First-principles data

Compound & Space group & Case & Theory & Result \\
\hline
AlBNP & Pmc2_1, #26 & +2% biaxial strain in the (001) plane & PET-OMat-S (machine-learned potential) & mean atomic volume 12 A^3/atom \\
NaBa2TaO5 & Immm, #71 & - & GGA-PBEsol & formation energy -2.7 eV per atom \\